When ordered Cs1.5Rb0.5Te [No. 115] is calculated with vdW-DF3-opt1 (remark: without LO-TO splitting), the highest phonon wavenumber at q = 0 (without LO–TO splitting) is 85 cm^-1. We ran r2SCAN+D3(BJ) on Hf2ZrSeTe5 [No. 156] (at 6 GPa) and found that its unit cell dimension a is 3.787 Å, its lattice parameter c is 18.73 Å, its volumetric mass density is 8.314 g cm⁻³, its mean nearest-neighbour distance is 2.790 Å, its shortest Se–neighbor distance in the first coordination shell is 2.638 Å and its longest center-to-vertex distance in the Se coordination polyhedron is 2.638 Å. We ran vdW-DF3-opt1 on Ca2Mg2AsTe2Cl [No. 44] and found that its theoretical direct band gap is 1.309 eV. When AuPd2In3 [No. 123] is calculated with SG4, the theoretical band gap is 0.00 eV. When MgPd5 [No. 65] (+1.2% biaxial strain in the (001) plane) is calculated with HISS, the V/N is 15.2 Å3/atom. When Ga2Se2Te [No. 109] (-3% uniaxial strain along [001]) is calculated with hybrid DFT (HSE06), the theoretical direct band gap is 2.765 eV. When CdBe5S4Te2 [P3m1] is calculated with SevenNet-0 (machine-learned potential), the stiffness matrix element C44 is 9.46 GPa, the ν (Hill average) is 0.373, the longitudinal acoustic velocity (polycrystalline average) is 4.624 km s⁻¹, the polycrystalline transverse sound velocity is 2.082 km s⁻¹ and the θD from the mean sound velocity is 262.1 K. We ran DFT (r2SCAN) on MgPt6Sn [No. 123] (on the lattice of MgPt6Al) and found that its phonon-limited basal-plane resistivity at 300 K is 22.65 μΩ cm, its ρph(300 K) along c is 22.14 μΩ cm, its λep is 0.399 and its conduction-electron mean free path at 300 K is 5.568 nm. When Rb2NbSeBr3F2 [Fmm2] is calculated with mBEEF, the ΔHf is -2.05 eV/atom. We ran WC on beta-cristobalite silicon(IV) oxide [No. 122] (+3.6% shear strain between [110] and [001]) and found that its strain-induced change in total energy is 1.383 meV per atom and its shear stress component is 0.825 GPa. We ran DD-RSH-CAM on Sr2IrH5 [No. 107] (+1.2% uniaxial strain along [001]) and found that its theoretical band gap is 1.53 eV. When ordered Cd0.4Hg0.4Zn0.2Se [No. 8] (-1.5% biaxial strain in the (001) plane) is calculated with DFT (r2SCAN), the lowest zone-center optical phonon frequency (negative if imaginary) is 17.34 cm^-1.